Simulation summary

Within PBE, a freestanding sheet of germanium monosulfide (ε_biax = +1.5% in plane) is found to have an electron affinity of 3.30 eV.